Computed values

Formula; Symmetry; Case; observed; Functional; Result
K₂ThSnSeS₃; Pm; -; -; HLE17; calculated band gap 1.67 eV
BaSr2Cu3O6; C2/m; -; -; HSE12; "density of states within about 0.4 eV of the Fermi level 0.137 states/eV per atom; energy of mixing from SrCuO2 and BaCuO2 in the P4/mmm structure 13.63 meV/atom"
hafnium indium gallium carbide Hf₄InGaC₂; P-6m2; -; -; SevenNet-0 (machine-learned potential); "elastic constant C44 44.64 GPa; Poisson's ratio (Hill average) 0.325; longitudinal speed of sound in a polycrystal 4.122 km/s; transverse speed of sound in a polycrystal 2.101 km/s; elastic Debye temperature 271.0 K"
nickel(II) orthosilicate (Ni₂SiO₄); Fd-3m; +1.6% biaxial strain in the (110) plane; -; Hartree-Fock; net moment 0.57 μB/atom
strontium rhodium cobalt phosphide SrRhCoP₂; I-4m2; -; -; SevenNet-0 (machine-learned potential); volume 17.9 Å³/atom
rocksalt zinc(II) oxide; -; -1% uniaxial strain along [001]; unstrained ZnO (P63mc): band gap = 3.34 eV; HSE; "calculated smallest direct gap 3.913 eV; energy relative to the unstrained cell 0.443 meV/atom; uniaxial stress, positive in tension -1.470 GPa"
thallium astatide (TlAt); Fm-3m; -; -; r²SCAN; "lattice constant a 7.161 Å; density 7.494 g/cm³; mean distance to the nearest neighbour 3.581 Å"
Fe4PtNi; Cmmm; -; -; HSE; volume 13.0 Å³/atom